r2SCAN+rVV10 with HSE06 band edges predicts that a film of orthorhombic NiGe(101) on cubic TaRuSb(110) (remark: this method failed a lab check: a barrier's change between two metals on one substrate) has an n-type barrier height of 0.52 eV and a p-type barrier height of 0.72 eV.

a dielectric-dependent hybrid+SOC gives the KTaO₃/PbTiO₃ heterojunction on a (001) SrTiO₃ substrate (remark: this method failed a lab check: barrier for electrons) a CBO (PbTiO₃ − KTaO₃) of -0.133 eV.

r2SCAN+rVV10 with HSE06 band edges predicts that trigonal BaZnO₂(101̄0) on cubic NaI(110) has a VBO (BaZnO₂ − NaI) of -0.01 eV and a CBO (BaZnO₂ − NaI) of -0.49 eV.

r2SCAN+rVV10 predicts that the tetragonal Hg₂GeSe₄(001)/cubic Mg₃P₂(110) interface has an ideal work of separation of 0.70 J/m^2, a shortest interatomic distance across the interface of 2.31 Å and a dipole-induced potential shift at the interface of 0.19 eV.

r2SCAN+rVV10 with HSE06 band edges gives Pnma YScO3(100) on Cmc21 HfGeTe4(010) a VBO (YScO₃ − HfGeTe₄) of -2.74 eV and a CBO (YScO₃ − HfGeTe₄) of 2.91 eV.

r2SCAN with hybrid band edges gives Ge₀.₈Sc₀.₂O₁.₉ deposited on 4H-SiC (remark: a learned potential made the glass; this method failed a lab check: barrier for electrons) a conduction-band offset ΔEc (Ge₀.₈Sc₀.₂O₁.₉ relative to 4H-SiC) of -0.097 eV.

r2SCAN predicts that W on InGaP2(110) has an interfacial energy σ of 1.56 J/m^2.

r2SCAN with hybrid band edges predicts that amorphous Ba0.7Mg0.3O1 on 4H-SiC (remark: a learned potential made the glass; this method failed a lab check: barrier for electrons) has a conduction-band offset ΔEc (Ba₀.₇Mg₀.₃O₁ relative to 4H-SiC) of 0.164 eV.